First-principles data

ZnCd₇S₈ (#8) by BLYP (remark: doubtful: it includes the strain energy of another functional's geometry) => formation energy referenced to the P63mc phases of ZnS and CdS 9.823 meV per atom